First-principles data

crystal  symmetry  system  method  remark  result
Mo3Si  Pm-3n  dissolved Au, rich limits set by the pure elements or spontaneous vacancies, ignoring other compounds  optB86b-vdW on r2SCAN geometries  the same calculation in r2SCAN missed its lab check; this route is in doubt  Mo-rich equilibrium activation enthalpy of diffusion via V_Mo, with its most stable site as the zero of energy 5.78 eV; equilibrium Ea for Mo-vacancy-assisted diffusion from the ground-state site, Si-rich 3.74 eV
dimolybdenum carbide (Mo2C)  Pbcn  Ti solute, chemical-potential range limited by precipitation of the pure elements or by vacancies forming spontaneously, without other compounds as competing phases  RPBE on r2SCAN geometries  the same calculation in r2SCAN missed its lab check  Mo-rich equilibrium activation enthalpy of diffusion via V_Mo, with its most stable site as the zero of energy 5.05 eV; equilibrium Ea for Mo-vacancy-assisted diffusion from the ground-state site, C-rich 4.78 eV
molybdenum monocarbide (MoC)  P-6m2  Y solute, chemical-potential range limited by precipitation of the pure elements or by vacancies forming spontaneously, without other compounds as competing phases  optB86b-vdW on r2SCAN geometries  the same calculation in r2SCAN missed its lab check  Mo-rich equilibrium activation enthalpy of diffusion via V_Mo, with its most stable site as the zero of energy 8.44 eV; equilibrium Ea for Mo-vacancy-assisted diffusion from the ground-state site, C-rich 7.98 eV
molybdenum mononitride (MoN)  Pnma  Sc solute, chemical-potential range limited by precipitation of the pure elements or by vacancies forming spontaneously, without other compounds as competing phases  r2SCAN  this method missed its lab check; the perfect host can distort, which makes this less sure; this route is in doubt  Mo-rich equilibrium activation enthalpy of diffusion via V_Mo, with its most stable site as the zero of energy 3.56 eV; equilibrium Ea for Mo-vacancy-assisted diffusion from the ground-state site, N-rich 2.53 eV